amorphous In-Ga-O with In:Ga = 3:1, O atom (neighbours In at 2.11 Å (which has 5 O), In at 2.23 Å (5 O), In at 2.25 Å (6 O), In at 2.30 Å (6 O); 3.38 Å from the defect) at an O vacancy holding one H (charge +1; as H on metal; the missing O was bonded to 4 In; nearest metals In at 2.2 Å, In at 2.3 Å, In at 2.3 Å, In at 2.4 Å and In at 3.6 Å) by r2SCAN meta-GGA (remark: not checked against measurements; a learned potential made the glass; without the cell's charged background, about 0.2 eV higher per unit of positive charge; with the core hole its sign may differ) -> initial-state O 1s core-level binding energy shift relative to the O average in the defect-free film 0.46 eV, change in the atom's initial-state O 1s binding energy on introducing the defect 0.55 eV
amorphous In-Ga-O with In:Ga = 1:5, O atom (bonded to 1 In and 2 Ga; 2.89 Å from the defect) at an O vacancy holding one H (charge -1; as H on metal; the missing O was bonded to 3 Ga; nearest metals Ga at 1.8 Å, Ga at 1.8 Å, Ga at 2.0 Å, Ga at 3.3 Å and Ga at 3.6 Å) by r2SCAN meta-GGA (remark: not checked against measurements; a learned potential made the glass; metals trap two of the electrons, and in HSE06 such forms are almost never as stable as charge +1; without the cell's charged background, about 0.2 eV higher per unit of positive charge; with the core hole its sign may differ) -> initial-state O 1s core-level binding energy shift relative to the O average in the defect-free film -0.18 eV, change in the atom's initial-state O 1s binding energy on introducing the defect -0.19 eV
amorphous Ga2O3, O atom (bonded to 3 Ga; 2.85 Å from the defect) at interstitial H (charge +1; as a hydroxyl; nearest metals Ga at 2.3 Å, Ga at 2.3 Å, Ga at 2.5 Å, Ga at 2.5 Å and Ga at 3.1 Å) by r2SCAN meta-GGA (remark: not checked against measurements; a learned potential made the glass; without the cell's charged background, about 0.2 eV higher per unit of positive charge; with the core hole its sign may differ) -> initial-state O 1s core-level binding energy shift relative to the O average in the defect-free film -0.51 eV, change in the atom's initial-state O 1s binding energy on introducing the defect 0.44 eV
amorphous In-Ga-Zn oxide (In:Ga:Zn = 10:1:1), O atom (bonded to 3 In; 3.95 Å from the defect) at interstitial H (charge -1; as a hydroxyl; nearest metals Ga at 2.7 Å, Zn at 2.7 Å, In at 2.8 Å, In at 3.0 Å and In at 3.2 Å) by r2SCAN meta-GGA (remark: not checked against measurements; a learned potential made the glass; it may ionize in a larger cell; metals trap two of the electrons, and in HSE06 such forms are almost never as stable as charge +1; includes a lasting rearrangement of the glass; without the cell's charged background, about 0.2 eV higher per unit of positive charge; with the core hole its sign may differ) -> initial-state O 1s core-level binding energy shift relative to the O average in the defect-free film -0.66 eV, change in the atom's initial-state O 1s binding energy on introducing the defect 0.00 eV
amorphous mixed oxide of indium, gallium and zinc in the atomic proportions 2:1:3, O atom (neighbours Ga at 1.81 Å (which has 3 O), Ga at 1.88 Å (5 O), In at 2.12 Å (5 O); 2.1 Å from the defect) at an O vacancy with one H 3.6 Å away (charge -1; as H on metal; the missing O was bonded to 1 In, 2 Ga and 1 Zn; the metals nearest to the vacant site are Ga at 1.3 Å, In at 1.7 Å, Zn at 2.7 Å, Ga at 3.1 Å and Zn at 3.3 Å) by r2SCAN meta-GGA (remark: not checked against measurements; a learned potential made the glass; metals trap two of the electrons, and in HSE06 such forms are almost never as stable as charge +1; without the cell's charged background, about 0.2 eV higher per unit of positive charge; with the core hole its sign may differ) -> initial-state O 1s core-level binding energy shift relative to the O average in the defect-free film -0.31 eV, change in the atom's initial-state O 1s binding energy on introducing the defect -0.59 eV
amorphous Ga-Zn oxide (Ga:Zn = 2:1), O atom (bonded to 1 Ga and 3 Zn; 3.48 Å from the defect) at interstitial H (charge -1; as a hydroxyl; nearest metals Ga at 2.4 Å, Zn at 2.6 Å, Zn at 2.7 Å, Zn at 3.1 Å and Ga at 3.2 Å) by r2SCAN meta-GGA (remark: not checked against measurements; a learned potential made the glass; metals trap two of the electrons; without the cell's charged background, about 0.2 eV higher per unit of positive charge; with the core hole its sign may differ) -> initial-state O 1s core-level binding energy shift relative to the O average in the defect-free film 0.06 eV, change in the atom's initial-state O 1s binding energy on introducing the defect -0.01 eV
amorphous In-Zn-O with In:Zn = 2:1, O atom (bonded to 3 In; 3.95 Å from the defect) at an O vacancy holding one H (charge -1; as H on metal; the missing O was bonded to 4 In; nearest metals In at 2.0 Å, In at 2.2 Å, In at 2.3 Å, In at 2.6 Å and Zn at 3.5 Å) by r2SCAN meta-GGA (remark: not checked against measurements; a learned potential made the glass; it may ionize in a larger cell; metals trap two of the electrons, and in HSE06 such forms are almost never as stable as charge +1; without the cell's charged background, about 0.2 eV higher per unit of positive charge; with the core hole its sign may differ) -> initial-state O 1s core-level binding energy shift relative to the O average in the defect-free film -0.31 eV, change in the atom's initial-state O 1s binding energy on introducing the defect 0.10 eV
amorphous mixed oxide of indium, gallium and zinc in the atomic proportions 1:2:1, O atom (bonded to 3 Ga; 3.92 Å from the defect) at an O vacancy holding one H (charge -1; as H on metal; the missing O was bonded to 1 In and 2 Ga; nearest metals Ga at 1.9 Å, Ga at 1.9 Å, Zn at 3.0 Å, Ga at 3.1 Å and Ga at 3.2 Å) by r2SCAN meta-GGA (remark: not checked against measurements; a learned potential made the glass; it may ionize in a larger cell; metals trap two of the electrons, and in HSE06 such forms are almost never as stable as charge +1; includes a lasting rearrangement of the glass; without the cell's charged background, about 0.2 eV higher per unit of positive charge; with the core hole its sign may differ) -> initial-state O 1s core-level binding energy shift relative to the O average in the defect-free film -0.61 eV, change in the atom's initial-state O 1s binding energy on introducing the defect 0.10 eV
amorphous mixed oxide of indium, gallium and zinc in the atomic proportions 1:3:6, O atom (bonded to 2 Ga and 2 Zn; 2.98 Å from the defect) at an O vacancy holding one H (charge +1; as H on metal; the missing O was bonded to 2 Ga and 2 Zn; nearest metals Zn at 1.8 Å, Ga at 1.9 Å, Ga at 2.4 Å, Zn at 2.4 Å and Ga at 3.5 Å) by r2SCAN meta-GGA (remark: not checked against measurements; a learned potential made the glass; without the cell's charged background, about 0.2 eV higher per unit of positive charge; with the core hole its sign may differ) -> initial-state O 1s core-level binding energy shift relative to the O average in the defect-free film 0.86 eV, change in the atom's initial-state O 1s binding energy on introducing the defect 0.02 eV
amorphous In-Zn-O with In:Zn = 1:5, O atom (bonded to 4 Zn; 2.92 Å from the defect) at an O vacancy holding two H (charge +2; as one H on metal and a hydroxyl; the missing O was bonded to 4 Zn; nearest metals Zn at 1.9 Å, Zn at 2.0 Å, Zn at 2.2 Å, Zn at 2.4 Å and Zn at 2.7 Å) by r2SCAN meta-GGA (remark: not checked against measurements; a learned potential made the glass; without the cell's charged background, about 0.2 eV higher per unit of positive charge; with the core hole its sign may differ) -> initial-state O 1s core-level binding energy shift relative to the O average in the defect-free film 0.20 eV, change in the atom's initial-state O 1s binding energy on introducing the defect 0.23 eV
amorphous In-Zn-O with In:Zn = 1:2, O atom (bonded to 2 In and 2 Zn; 2.59 Å from the defect) at interstitial H (charge -1; as H on metal; nearest metals Zn at 1.6 Å, In at 2.2 Å, Zn at 2.4 Å, Zn at 3.1 Å and In at 3.3 Å) by r2SCAN meta-GGA (remark: not checked against measurements; a learned potential made the glass; usually not the lowest form at this charge; without the cell's charged background, about 0.2 eV higher per unit of positive charge; with the core hole its sign may differ) -> initial-state O 1s core-level binding energy shift relative to the O average in the defect-free film 0.07 eV, change in the atom's initial-state O 1s binding energy on introducing the defect -0.24 eV
amorphous In-Ga-O with In:Ga = 1:2, O atom (bonded to 3 Ga; 2.85 Å from the defect) at an O vacancy holding one H (charge +1; as H on metal; the missing O was bonded to 1 In and 2 Ga; nearest metals Ga at 1.7 Å, In at 2.2 Å, Ga at 2.4 Å, In at 3.2 Å and Ga at 3.6 Å) by r2SCAN meta-GGA (remark: not checked against measurements; a learned potential made the glass; without the cell's charged background, about 0.2 eV higher per unit of positive charge; with the core hole its sign may differ) -> initial-state O 1s core-level binding energy shift relative to the O average in the defect-free film 0.17 eV, change in the atom's initial-state O 1s binding energy on introducing the defect 0.10 eV
amorphous Ga-Zn-O with Ga:Zn = 1:5, O atom (bonded to 4 Zn; 2.76 Å from the defect) at interstitial H (charge -1; as H on metal; nearest metals Zn at 1.7 Å, Ga at 1.8 Å, Zn at 2.2 Å, Zn at 3.0 Å and Zn at 3.1 Å) by r2SCAN meta-GGA (remark: not checked against measurements; a learned potential made the glass; usually not the lowest form at this charge; without the cell's charged background, about 0.2 eV higher per unit of positive charge; with the core hole its sign may differ) -> initial-state O 1s core-level binding energy shift relative to the O average in the defect-free film 0.01 eV, change in the atom's initial-state O 1s binding energy on introducing the defect -0.17 eV
amorphous In-Ga-O with In:Ga = 1:1, O atom (bonded to 1 In and 2 Ga; 3.11 Å from the defect) at two interstitial H from a split H2 (charge 0; as one H on metal and a hydroxyl; the metals nearest to either H are In at 1.8 Å, Ga at 2.3 Å, In at 2.7 Å, In at 2.7 Å and In at 2.8 Å) by r2SCAN meta-GGA (remark: not checked against measurements; a learned potential made the glass; with the core hole its sign may differ) -> initial-state O 1s core-level binding energy shift relative to the O average in the defect-free film 0.19 eV, change in the atom's initial-state O 1s binding energy on introducing the defect 0.03 eV
amorphous mixed oxide of indium, gallium and zinc in the atomic proportions 4:1:1, O atom (bonded to 4 In; to 3 In without the defect; 3.91 Å from the defect) at an O vacancy (charge +2; the missing O was bonded to 3 In and 1 Ga; nearest metals Ga at 2.3 Å, In at 2.6 Å, In at 2.6 Å, In at 2.6 Å and Zn at 2.7 Å) by r2SCAN meta-GGA (remark: not checked against measurements; a learned potential made the glass; without the cell's charged background, about 0.2 eV higher per unit of positive charge; with the core hole its sign may differ) -> initial-state O 1s core-level binding energy shift relative to the O average in the defect-free film 0.19 eV, change in the atom's initial-state O 1s binding energy on introducing the defect 0.00 eV
amorphous Ga-Zn-O with Ga:Zn = 1:1, O atom (bonded to 1 Ga and 2 Zn; 3.86 Å from the defect) at an O vacancy holding two H (charge +2; as one H on metal and a hydroxyl; the missing O was bonded to 2 Ga and 1 Zn; nearest metals Zn at 1.7 Å, Ga at 1.8 Å, Ga at 3.0 Å, Ga at 3.1 Å and Ga at 3.6 Å) by r2SCAN meta-GGA (remark: not checked against measurements; a learned potential made the glass; includes a lasting rearrangement of the glass; without the cell's charged background, about 0.2 eV higher per unit of positive charge; with the core hole its sign may differ) -> initial-state O 1s core-level binding energy shift relative to the O average in the defect-free film -0.39 eV, change in the atom's initial-state O 1s binding energy on introducing the defect 0.02 eV